{"compound": "tantalum triselenide (TaSe3)", "space_group": "P21/m, no. 11", "system": "Pd_Ta defect (site 2 of 2), 1 in 8", "method": "rVV10", "ΔE_sub [eV]": 2.8}
{"compound": "FeCo3PtNi3", "space_group": "R-3m", "system": "Mn substituting for Fe, 1 in 4", "method": "DFT (r2SCAN)", "ΔE_sub [eV]": -0.2}
{"compound": "RbICl", "space_group": "P-1, no. 2", "system": "Cs_Rb defect, 1 in 10", "method": "DFT-PBEsol", "ΔE_sub [eV]": -0.1}
{"compound": "La2Fe2In", "space_group": "P4/mbm, no. 127", "system": "Sn_In defect, 1 in 6", "method": "DFT (r2SCAN)", "ΔE_sub [eV]": -0.5}
{"compound": "RaSrNiWO6", "space_group": "F-43m", "system": "S substituting for O, 1 in 24", "method": "r²SCAN+rVV10", "remark": "not the ground state; doubtful: it includes the strain energy of another functional's geometry", "ΔE_sub [eV]": 3.9}
{"compound": "TaAl", "space_group": "I41/amd, no. 141", "system": "Ge_Al defect, 1 in 18", "method": "DFT (r2SCAN)", "ΔE_sub [eV]": 0.3}
{"compound": "hexagonal MnCoGe", "space_group": "P63/mmc", "system": "Pb substituting for Mn, 1 in 12", "method": "DFT (r2SCAN)", "ΔE_sub [eV]": 3.8}
{"compound": "Bi2Te", "space_group": "P-3m1", "system": "Sb substituting for Bi (site 2 of 3), 1 in 24", "method": "DFT (LDA)", "remark": "doubtful: it includes the strain energy of another functional's geometry", "ΔE_sub [eV]": 0.2}
{"compound": "hexagonal GeSb4Te7", "space_group": "P-3m1", "system": "Lu substituting for Sb (site 1 of 2), 1 in 12", "method": "rVV10", "remark": "doubtful", "ΔE_sub [eV]": -2.6}
{"compound": "In2Ga2N3As", "space_group": "R3m, no. 160", "system": "Pb_In defect (4-fold site), 1 in 8", "method": "r²SCAN+SOC", "remark": "doubtful: it includes the strain energy of another functional's geometry", "ΔE_sub [eV]": 2.4}
{"compound": "Mg2Zn5S7", "space_group": "R3m, no. 160", "system": "Li_Zn defect (site 5 of 5), 1 in 15", "method": "PBEsol+D3(BJ)", "remark": "doubtful: it includes the strain energy of another functional's geometry", "ΔE_sub [eV]": 0.4}
{"compound": "Fe5Al", "space_group": "C2/m, no. 12", "system": "Ni_Fe defect (next to 8 Fe), 1 in 20", "method": "hybrid DFT (HSE06)", "remark": "doubtful: it includes the strain energy of another functional's geometry", "ΔE_sub [eV]": -0.1}